[r²SCAN molecular dynamics] pristine Si(100) in the p(2×2) buckled-dimer reconstruction after an uptake of 5.1 HBr nm⁻², recoil ejection of Br from the surface, primary knock-on atom Br in the topmost position, 1 Br–Si bond to the slab, directed along the normal toward vacuum, 1.18 nm² cell, 0 K (remark: not checked against measurements): outward kinetic energy of the emitted bromine atom far from the surface, estimated for a recoil of 5.062 eV = 0.19 eV, outward kinetic energy of the emitted bromine atom far from the surface, estimated for a recoil of 5.46 eV = 0.71 eV
[r²SCAN molecular dynamics] initially bare monoclinic HfO2(-111), then modified (O replaced by 2 Br: 3.1 per nm²), recoil ejection of Br from the surface, kick along the outward normal to the Br atom, which has 1 Br-Hf bond to the surface and is outermost, 1.31 nm² cell at 0 K (remark: not checked against measurements; the fragment may still share charge with the slab where its flight was stopped): outward kinetic energy of the emitted bromine atom far from the surface, estimated for a recoil of 4.961 eV = 0.14 eV